Computed values

PBE+D3(BJ) run on trigonal In4Al2PSb5 [P3m1, #156] finished: theoretical E_gap (HOMO-LUMO) = 0.000 eV